formula & system & functional & remark & migration barrier in the easiest direction minus the bulk's, plus the segregation energy [eV] \\
\hline
diffusion of the Si vacancy along the coincidence interface of tetragonal WSi2(110) with Ta-terminated WC-type TaN(0001) & matched at 4:9 surface cells, rotated by 0.2°, TaN strained by 3.1% and 2.3% & RPBE & the same calculation in r2SCAN missed its lab check; an idealized interface & -0.48 \\
diffusion of the Si self-interstitial along the coincidence interface of Si-terminated CoSi2(111) with N-terminated WC-type TaN(0001) & matched at 7:12 surface cells, rotated by 10.9°, TaN strained by -2.2% and -2.2% & RPBE & the same calculation in r2SCAN missed its lab check; an idealized interface; a path might leave an antisite behind; the defect's lowest form includes an antisite, and might come apart; a lower structure may exist; the clean interface may be only metastable & -2.25 \\
diffusion of the Si vacancy along the coincidence interface of tetragonal MoSi2(110) with Ti-terminated TiN(111) & matched at 4:9 surface cells, rotated by 0.1°, TiN strained by 0.9% and 0.6% & DFT (r2SCAN) & this method missed its lab check; an idealized interface & 0.12 \\